Formula, Space group, Method, Remark, K/G, Speed of longitudinal sound waves [km s⁻¹], Transverse elastic wave velocity v_t [km s⁻¹], Average speed of sound [km s⁻¹], Debye temperature (Θ_D) [K], Theoretical minimum κ_L [W m⁻¹ K⁻¹]
HfZr3As2P2, "P3m1, trigonal", r2SCAN, "metallic, and in good metals electrons carry most of the heat", 1.65, 5.89, 3.41, 3.78, 420, 0.98
Er2Mg, "I4/mmm, tetragonal", r2SCAN, "metallic, and in good metals electrons carry most of the heat", 1.75, 3.34, 1.90, 2.11, 206, 0.43
HfVO4, "C2/m, monoclinic", r²SCAN+U, -, 2.87, 5.97, 2.91, 3.27, 415, 1.2
Sr2Mn2P2N, "C2/m, monoclinic", r2SCAN, "metallic, and in good metals electrons carry most of the heat", 1.45, 5.22, 3.13, 3.46, 385, 0.89
K3MoN3, "Cmcm, orthorhombic", r2SCAN, -, 1.92, 5.39, 2.99, 3.33, 367, 0.87
MnAlCr2Se6, R3, r2SCAN, "metallic, and in good metals electrons carry most of the heat", 2.57, 4.74, 2.40, 2.69, 292, 0.71
AuSn4Te5, I4/mmm, r²SCAN+rVV10, "metallic, and in good metals electrons carry most of the heat", 2.15, 3.37, 1.81, 2.02, 194, 0.41
BaPd(SeO3)2, "C2/c, monoclinic", r2SCAN, -, 3.08, 3.55, 1.69, 1.90, 219, 0.58
Ca5Ni4, "C2/m, monoclinic", r2SCAN, "metallic, and in good metals electrons carry most of the heat", 2.09, 4.25, 2.30, 2.56, 269, 0.61
Zr2N2Se, "P6_3/mmc, hexagonal", r2SCAN, -, 2.10, 6.45, 3.48, 3.89, 466, 1.2
ikaite (CaCO3·6H2O), -, r²SCAN+rVV10, -, 2.34, 5.67, 2.95, 3.31, 497, 1.6
monoclinic CuF2, -, r2SCAN, -, 2.75, 5.05, 2.50, 2.80, 370, 1.1
Y4BTe3, "Cmmm, orthorhombic", r²SCAN+rVV10, "metallic, and in good metals electrons carry most of the heat", 1.58, 4.66, 2.73, 3.03, 301, 0.63
CClF3, Cmc21, r²SCAN+rVV10, -, 1.92, 2.59, 1.44, 1.60, 192, 0.49
BaSmFe2O5, "P4/mmm, tetragonal", r²SCAN+U, -, 1.85, 6.11, 3.42, 3.81, 481, 1.3
La2YScSb4, "P2/m, monoclinic", r²SCAN+rVV10, "metallic, and in good metals electrons carry most of the heat", 1.74, 4.27, 2.43, 2.70, 256, 0.52